First-principles data

formula & space group & method & result \\
\hline
MoFe6Sb4 & I4/mmm & r²SCAN & density 7.58 g/cm³; energy above competing phases 232 meV/atom; cohesive energy 3.75 eV/atom; states at Fermi level 0.46 per eV per atom \\
Sc₂ZrTe₄ & P2₁/m & GGA-PBEsol & density 6.14 g/cm³; energy above competing phases 24 meV/atom; states at Fermi level 0.60 per eV per atom \\